Calculated properties

LDA+SOC gives 1T'-TaTe2 (C2/m) (-0.5% biaxial strain in the (001) plane) a N(E) within ~0.2 eV of EF of 0.392 states/eV per atom.